| Formula | Functional | Remark | Barrier for descending the step by a hop, from its upper edge [eV] | Barrier for descending the step by exchange, from its upper edge [eV] |
|---|---|---|---|---|
| one Zr adatom at the triangular-microfaceted B step of the Hf(0001) surface | RPBE | the same calculation in r2SCAN+rVV10 missed its lab check on barriers; the program warned about an electronic state | 1.355 | 0.104 |